Calculations on the C_O-V_O complex in ferroelectric orthorhombic hafnium oxide (charge +1, spin 1/2, on the O site with 4 Hf at a mean 2.18 Å and the O site with 4 Hf at a mean 2.18 Å, about C1 symmetry, nucleus: Hf with 6 O at 2.06 to 2.25 Å and 1 C at 2.32 Å, 2.32 Å from the atom with the most spin) with DD-PBE0 on HSE06 geometries (remark: this charge is never the stable one; the electron may be partly the host's own; the isotropic part lacks core polarization) yield an isotropic ¹⁷⁷Hf hyperfine coupling a of 64.2 MHz and an axial ¹⁷⁷Hf hyperfine coupling b (A∥ = a + 2b) of 6.50 MHz.